With HSE06 on r2SCAN geometries, we obtain for an O atom (bonded to 3 In and 1 Zn; 3.51 Å from the defect) at an O vacancy with one H 2.3 Å away (charge -1; as H on metal; the missing O was bonded to 2 In and 2 Zn; the metals nearest to the vacant site are Zn at 1.6 Å, In at 1.8 Å, Zn at 1.9 Å, In at 2.3 Å and Ga at 3.4 Å) in amorphous InGaZnO4 (cooled at 270 K/ps) (remark: such values missed their lab check; a learned potential made the glass; it may ionize in a larger cell; metals trap two of the electrons, and in HSE06 such forms are almost never as stable as charge +1) a ¹⁷O quadrupolar coupling constant C_Q of 3.54 MHz.
With DFT (r2SCAN), we obtain for an O atom (bonded to 2 Ga and 1 Zn; 3.08 Å from the defect) at an O vacancy (charge 0; the missing O was bonded to 2 Ga and 1 Zn; nearest metals Ga at 1.7 Å, Ga at 1.7 Å, Zn at 2.8 Å, Ga at 3.2 Å and Ga at 3.3 Å) in amorphous In-Ga-Zn-O (In:Ga:Zn = 1:3:2) (remark: such values missed their lab check; a learned potential made the glass) a ¹⁷O quadrupolar coupling constant C_Q of 5.37 MHz and a quadrupole asymmetry parameter η of 0.66.
Calculations on an O atom (bonded to 1 In and 2 Ga; 3.04 Å from the defect) at interstitial H (charge -1; as a hydroxyl; nearest metals Zn at 2.3 Å, In at 2.5 Å, Zn at 2.6 Å, In at 2.8 Å and In at 2.8 Å) in amorphous In-Ga-Zn-O (In:Ga:Zn = 2:1:3) with DFT (r2SCAN) (remark: such values missed their lab check; a learned potential made the glass; it may ionize in a larger cell; metals trap two of the electrons, and in HSE06 such forms are almost never as stable as charge +1) yield a ¹⁷O quadrupolar coupling constant C_Q of 4.91 MHz and a quadrupole asymmetry parameter η of 0.07.
With HSE06 on r2SCAN geometries, we obtain for an O atom (bonded to 2 In and 1 Ga; 3.32 Å from the defect) at interstitial H (charge -1; as a hydroxyl; nearest metals Ga at 2.5 Å, Ga at 2.5 Å, Ga at 2.6 Å, Ga at 2.6 Å and Ga at 2.9 Å) in amorphous In-Ga oxide (In:Ga = 1:5) (remark: such values missed their lab check; a learned potential made the glass; metals trap two of the electrons, and in HSE06 such forms are almost never as stable as charge +1; includes a lasting rearrangement of the glass) a ¹⁷O quadrupolar coupling constant C_Q of 3.94 MHz.
Calculations on an O atom (bonded to 2 Ga and 1 Zn; 2.88 Å from the defect) at an O vacancy (charge +2; the missing O was bonded to 1 Ga and 3 Zn; nearest metals Zn at 2.2 Å, Zn at 2.4 Å, Zn at 2.8 Å, Ga at 2.9 Å and Ga at 3.1 Å) in Ga-Zn-O in the amorphous phase (Ga:Zn at. ratio 1:5) with LAK on r2SCAN geometries (remark: such values missed their lab check; a learned potential made the glass; includes a lasting rearrangement of the glass) yield a ¹⁷O quadrupolar coupling constant C_Q of 6.13 MHz.
With HSE06 on r2SCAN geometries, we obtain for an O atom (bonded to 1 Ga and 3 Zn; 2.74 Å from the defect) at an O vacancy with one H 2.9 Å away (charge -1; as H on metal; the missing O was bonded to 1 Ga and 2 Zn; the metals nearest to the vacant site are Ga at 1.5 Å, Zn at 1.7 Å, Zn at 1.8 Å, Zn at 2.7 Å and Ga at 3.3 Å) in amorphous In-Ga-Zn-O (In:Ga:Zn = 1:3:6) (remark: such values missed their lab check; a learned potential made the glass; metals trap two of the electrons, and in HSE06 such forms are almost never as stable as charge +1) a ¹⁷O quadrupolar coupling constant C_Q of 2.33 MHz.
With DFT (r2SCAN), we obtain for an O atom (neighbours Zn at 1.86 Å (which has 3 O), Zn at 1.95 Å (4 O), Zn at 2.02 Å (4 O), Zn at 2.12 Å (5 O); 2.69 Å from the defect) at an O vacancy (charge +2; the missing O was bonded to 1 In and 3 Zn; nearest metals Zn at 2.2 Å, Zn at 2.4 Å, Zn at 2.4 Å, In at 2.6 Å and Zn at 3.1 Å) in In-Zn-O in the amorphous phase (In:Zn at. ratio 1:3) (remark: such values missed their lab check; a learned potential made the glass) a ¹⁷O quadrupolar coupling constant C_Q of 3.39 MHz and a quadrupole asymmetry parameter η of 0.76.
Calculations on an O atom (bonded to 2 In, 1 Ga and 1 Zn; 2.83 Å from the defect) at an O vacancy holding two H (charge 0; as two H on metals; the missing O was bonded to 4 In; nearest metals In at 2.1 Å, In at 2.2 Å, In at 2.5 Å, In at 2.5 Å and Ga at 3.6 Å) in amorphous In-Ga-Zn oxide (In:Ga:Zn = 3:1:2) with LAK on r2SCAN geometries (remark: such values missed their lab check; a learned potential made the glass) yield a ¹⁷O quadrupolar coupling constant C_Q of -2.20 MHz.
With DFT (r2SCAN), we obtain for an O atom (bonded to 3 In and 1 Zn; to 3 In without the defect; 2.57 Å from the defect) at an O vacancy with one H 2.6 Å away (charge -1; as H on metal; the missing O was bonded to 1 In, 1 Ga and 2 Zn; the metals nearest to the vacant site are Ga at 1.6 Å, In at 1.7 Å, Zn at 2.2 Å, Zn at 2.3 Å and Zn at 3.6 Å) in amorphous In-Ga-Zn-O (In:Ga:Zn = 2:1:1) (remark: such values missed their lab check; a learned potential made the glass; metals trap two of the electrons, and in HSE06 such forms are almost never as stable as charge +1) a ¹⁷O quadrupolar coupling constant C_Q of 4.03 MHz and a quadrupole asymmetry parameter η of 0.82.
With DFT (r2SCAN), we obtain for an O atom (bonded to 4 In; 2.88 Å from the defect) at an O vacancy holding one H (charge +1; as H on metal; the missing O was bonded to 4 In; nearest metals In at 2.0 Å, In at 2.4 Å, In at 2.5 Å, In at 2.7 Å and Zn at 3.1 Å) in In-Zn-O in the amorphous phase (In:Zn at. ratio 5:1) (remark: such values missed their lab check; a learned potential made the glass; the sign means little, as η is near 1) a ¹⁷O quadrupolar coupling constant C_Q of 2.71 MHz and a quadrupole asymmetry parameter η of 0.91.
With DFT (r2SCAN), we obtain for an O atom (bonded to 3 In and 1 Ga; to 2 In and 1 Ga without the defect; 2.42 Å from the defect) at interstitial H (charge -1; as H on metal; nearest metals In at 1.9 Å, In at 1.9 Å, Ga at 2.3 Å, In at 3.2 Å and Ga at 3.3 Å) in In-Ga-O in the amorphous phase (In:Ga at. ratio 2:1) (remark: such values missed their lab check; a learned potential made the glass; usually not the lowest form at this charge) a ¹⁷O quadrupolar coupling constant C_Q of -2.60 MHz and a quadrupole asymmetry parameter η of 0.42.
With DFT (r2SCAN), we obtain for an O atom (bonded to 3 In and 1 Zn; 3.18 Å from the defect) at an O vacancy holding one H (charge +1; as H on metal; the missing O was bonded to 1 In and 3 Zn; nearest metals Zn at 1.9 Å, Zn at 2.3 Å, Zn at 2.5 Å, In at 2.8 Å and Zn at 3.8 Å) in amorphous In-Ga-Zn oxide (In:Ga:Zn = 2:1:2) (remark: such values missed their lab check; a learned potential made the glass) a ¹⁷O quadrupolar coupling constant C_Q of 2.14 MHz and a quadrupole asymmetry parameter η of 0.57.
With DFT (r2SCAN), we obtain for an O atom (bonded to 3 In at 2.07 to 2.08 Å) in In-Zn-O in the amorphous phase (In:Zn at. ratio 2:1) (defect-free, quenched sample 5) (remark: such values missed their lab check; a learned potential made the glass) a ¹⁷O quadrupolar coupling constant C_Q of 3.49 MHz and a quadrupole asymmetry parameter η of 0.45.
Calculations on an O atom (bonded to 4 Zn; 3.13 Å from the defect) at an O vacancy (charge 0; the missing O was bonded to 2 In and 2 Zn; nearest metals In at 1.6 Å, In at 1.9 Å, Zn at 2.3 Å, Zn at 2.7 Å and Zn at 2.9 Å) in amorphous In-Ga-Zn oxide (In:Ga:Zn = 5:1:6) with HSE06 on r2SCAN geometries (remark: such values missed their lab check; a learned potential made the glass) yield a ¹⁷O quadrupolar coupling constant C_Q of 1.78 MHz.
Calculations on an O atom (bonded to 3 In and 1 Zn at 1.94 to 2.55 Å) in In-Zn-O in the amorphous phase (In:Zn at. ratio 1:5) (defect-free, quenched sample 3) with HSE06 on r2SCAN geometries (remark: such values missed their lab check; a learned potential made the glass) yield a ¹⁷O quadrupolar coupling constant C_Q of 3.32 MHz.
Calculations on an O atom (bonded to 1 In and 2 Zn; 2.55 Å from the defect) at an O vacancy with one H 3.6 Å away (charge -1; as H on metal; the missing O was bonded to 1 In and 3 Zn; the metals nearest to the vacant site are In at 2.0 Å, Zn at 2.1 Å, In at 2.4 Å, In at 2.6 Å and Zn at 3.1 Å) in In-Zn-O in the amorphous phase (In:Zn at. ratio 1:1) with LAK on r2SCAN geometries (remark: such values missed their lab check; a learned potential made the glass; it may ionize in a larger cell; metals trap two of the electrons, and in HSE06 such forms are almost never as stable as charge +1) yield a ¹⁷O quadrupolar coupling constant C_Q of -4.49 MHz.
With HSE06 on r2SCAN geometries, we obtain for an O atom (bonded to 3 Ga at 1.84 to 2.08 Å) in Ga-Zn-O in the amorphous phase (Ga:Zn at. ratio 1:2) (defect-free, quenched sample 5) (remark: such values missed their lab check; a learned potential made the glass) a ¹⁷O quadrupolar coupling constant C_Q of 5.02 MHz.
Calculations on an O atom (bonded to 1 Ga and 2 Zn; 3.13 Å from the defect) at an O vacancy holding one H (charge +1; as H on metal; the missing O was bonded to 1 Ga and 3 Zn; nearest metals Zn at 2.0 Å, Zn at 2.0 Å, Ga at 2.1 Å, Zn at 2.1 Å and Ga at 3.2 Å) in Ga-Zn-O in the amorphous phase (Ga:Zn at. ratio 1:1) with HSE06 on r2SCAN geometries (remark: such values missed their lab check; a learned potential made the glass) yield a ¹⁷O quadrupolar coupling constant C_Q of 4.67 MHz.
Calculations on an O atom (bonded to 2 In, 1 Ga and 1 Zn; 2.88 Å from the defect) at an O vacancy (charge 0; the missing O was bonded to 1 In and 2 Ga; nearest metals Ga at 1.6 Å, In at 1.7 Å, Ga at 2.2 Å, Zn at 2.9 Å and In at 3.1 Å) in amorphous In-Ga-Zn-O (In:Ga:Zn = 2:3:1) with HSE06 on r2SCAN geometries (remark: such values missed their lab check; a learned potential made the glass; the sign means little, as η is near 1) yield a ¹⁷O quadrupolar coupling constant C_Q of 2.18 MHz.
Calculations on an O atom (bonded to 3 Ga; 2.80 Å from the defect) at interstitial H (charge -1; as H on metal; nearest metals Ga at 1.5 Å, Zn at 2.0 Å, Ga at 3.0 Å, Ga at 3.3 Å and Ga at 3.3 Å) in Ga-Zn-O in the amorphous phase (Ga:Zn at. ratio 5:1) with LAK on r2SCAN geometries (remark: such values missed their lab check; a learned potential made the glass; usually not the lowest form at this charge; includes a lasting rearrangement of the glass) yield a ¹⁷O quadrupolar coupling constant C_Q of 4.40 MHz.
With DFT (r2SCAN), we obtain for an O atom (bonded to 1 Ga and 2 Zn; 3.36 Å from the defect) at interstitial H (charge -1; as H on metal; nearest metals Ga at 1.6 Å, Ga at 2.7 Å, Zn at 2.8 Å, Zn at 3.0 Å and Ga at 3.0 Å) in amorphous Ga-Zn oxide (Ga:Zn = 2:1) (remark: such values missed their lab check; a learned potential made the glass; usually not the lowest form at this charge; includes a lasting rearrangement of the glass) a ¹⁷O quadrupolar coupling constant C_Q of 5.18 MHz and a quadrupole asymmetry parameter η of 0.70.
Calculations on an O atom (bonded to 1 In, 1 Ga and 2 Zn at 1.96 to 2.20 Å) in amorphous In-Ga-Zn-O (In:Ga:Zn = 1:2:1) (defect-free, quenched sample 8) with HSE06 on r2SCAN geometries (remark: such values missed their lab check; a learned potential made the glass; the sign means little, as η is near 1) yield a ¹⁷O quadrupolar coupling constant C_Q of 2.47 MHz.
Calculations on an O atom (bonded to 1 In and 2 Ga; 2.56 Å from the defect) at interstitial H (charge -1; as H on metal; nearest metals Ga at 1.8 Å, In at 2.1 Å, In at 2.3 Å, In at 3.0 Å and Ga at 3.3 Å) in amorphous In-Ga oxide (In:Ga = 1:1) with LAK on r2SCAN geometries (remark: such values missed their lab check; a learned potential made the glass; usually not the lowest form at this charge) yield a ¹⁷O quadrupolar coupling constant C_Q of 3.81 MHz.
With DFT (r2SCAN), we obtain for an O atom (bonded to 2 Ga and 2 Zn at 1.91 to 2.05 Å) in amorphous In-Ga-Zn oxide (In:Ga:Zn = 1:1:2) (defect-free, quenched sample 7) (remark: such values missed their lab check; a learned potential made the glass) a ¹⁷O quadrupolar coupling constant C_Q of -1.12 MHz and a quadrupole asymmetry parameter η of 0.88.
Calculations on an O atom (bonded to 3 In at 2.07 to 2.20 Å) in amorphous In2O3 (defect-free, quenched sample 7) with HSE06 on r2SCAN geometries (remark: such values missed their lab check; a learned potential made the glass) yield a ¹⁷O quadrupolar coupling constant C_Q of 4.00 MHz.
Calculations on an O atom (bonded to 1 In, 1 Ga and 2 Zn at 1.94 to 2.28 Å) in amorphous In-Ga-Zn oxide (In:Ga:Zn = 3:1:1) (defect-free, quenched sample 7) with HSE06 on r2SCAN geometries (remark: such values missed their lab check; a learned potential made the glass) yield a ¹⁷O quadrupolar coupling constant C_Q of -2.54 MHz.
With DFT (r2SCAN), we obtain for an O atom (bonded to 1 In and 3 Ga at 1.84 to 2.38 Å) in In-Ga-O in the amorphous phase (In:Ga at. ratio 1:2) (defect-free, quenched sample 8) (remark: such values missed their lab check; a learned potential made the glass) a ¹⁷O quadrupolar coupling constant C_Q of 3.13 MHz and a quadrupole asymmetry parameter η of 0.56.
With HSE06 on r2SCAN geometries, we obtain for an O atom (bonded to 3 Ga; 2.46 Å from the defect) at interstitial H (charge -1; as H on metal; nearest metals Ga at 1.6 Å, Ga at 1.8 Å, Ga at 3.3 Å, Ga at 3.3 Å and Ga at 3.4 Å) in glassy Ga₂O₃ (remark: such values missed their lab check; a learned potential made the glass; usually not the lowest form at this charge) a ¹⁷O quadrupolar coupling constant C_Q of 5.86 MHz.
With HSE06 on r2SCAN geometries, we obtain for an O atom (bonded to 1 In, 1 Ga and 2 Zn; 2.55 Å from the defect) at an O vacancy holding one H (charge -1; as H on metal; the missing O was bonded to 3 In and 1 Zn; nearest metals In at 1.9 Å, Zn at 2.2 Å, In at 2.3 Å, In at 2.5 Å and Ga at 3.2 Å) in amorphous In-Ga-Zn-O (In:Ga:Zn = 4:1:1) (remark: such values missed their lab check; a learned potential made the glass; it may ionize in a larger cell; metals trap two of the electrons, and in HSE06 such forms are almost never as stable as charge +1; the sign means little, as η is near 1) a ¹⁷O quadrupolar coupling constant C_Q of -2.59 MHz.
With HSE06 on r2SCAN geometries, we obtain for an O atom (bonded to 3 In and 1 Ga; 3.93 Å from the defect) at an O vacancy holding two H (charge 0; as two H on metals; the missing O was bonded to 3 In and 1 Ga; nearest metals In at 2.1 Å, Ga at 2.2 Å, In at 2.3 Å, In at 2.4 Å and In at 3.3 Å) in In-Ga-O in the amorphous phase (In:Ga at. ratio 3:1) (remark: such values missed their lab check; a learned potential made the glass) a ¹⁷O quadrupolar coupling constant C_Q of -3.51 MHz.
With LAK on r2SCAN geometries, we obtain for an O atom (bonded to 3 In and 1 Ga; 2.96 Å from the defect) at an O vacancy holding two H (charge +2; as one H on metal and a hydroxyl; the missing O was bonded to 3 In and 1 Ga; nearest metals In at 2.1 Å, In at 2.2 Å, Ga at 2.4 Å, In at 2.4 Å and Ga at 3.7 Å) in amorphous In-Ga-Zn-O (In:Ga:Zn = 3:2:1) (remark: such values missed their lab check; a learned potential made the glass) a ¹⁷O quadrupolar coupling constant C_Q of -1.21 MHz.
With DFT (r2SCAN), we obtain for an O atom (bonded to 4 In; 3.37 Å from the defect) (the higher in coupling of 2 such) at an O vacancy (charge +2; the missing O was bonded to 2 In and 1 Zn; nearest metals In at 2.4 Å, Zn at 2.5 Å, In at 2.6 Å, In at 3.3 Å and In at 3.6 Å) in amorphous In-Ga-Zn-O (In:Ga:Zn = 10:1:1) (remark: such values missed their lab check; a learned potential made the glass; the structure isn't a minimum in HSE06; includes a lasting rearrangement of the glass) a ¹⁷O quadrupolar coupling constant C_Q of 1.95 MHz and a quadrupole asymmetry parameter η of 0.30.